DFT results

* ScGe₂TaO₆ in Fm3̄m, #225: DFT (PBE) conduction-band effective mass 0.28 m0
* Ca₂ScNbO₆ in P4/mmm, #123: DFT (r2SCAN) (remark: doubtful) conduction-band effective mass 0.45 m0
* Ag3CuBr4 in R-3m: GFN1-xTB (tight binding) conduction-band effective mass 0.50 m0
* GaAlS3 in Cm: PBEsol+D3 conduction-band effective mass 0.58 m0
* HfZrTi₂O₈ in Pm, #6: DFT (PBE) (remark: doubtful: the differences between the cells may be largely numerical noise or rounding) conduction-band effective mass 1.67 m0
* In₂GaAlN₄ in Cm, #8: BLYP conduction-band effective mass 0.12 m0
* Cs2TaNbO6 in Fm-3m: DFT (PBE) conduction-band effective mass 0.41 m0
* NbNO in I4₁md, #109, at p = 8 GPa: GLLB-SC conduction-band effective mass 0.48 m0